formula & symmetry & theory & result \\
\hline
In2SiF6 & Fm-3m & HSE & V/N 18 Å³ per atom \\
WMoSe4 & Pmm2 & r2SCAN+D4 & theoretical E_P at the smallest direct gap 2.42 eV; theoretical blueshift of the optical absorption onset from the electronic band gap 0.19 eV \\